GGA-PBE gives a (10-10) film of CrGeTe2 (about 11 Å thick (on the ordered crystal's own axes)) a density of states within about 0.2 eV of the Fermi level of 0.349 states/eV per atom, a spin polarisation near the Fermi level of 92.10 % and a largest spin moment on one atom of 3.654 μB.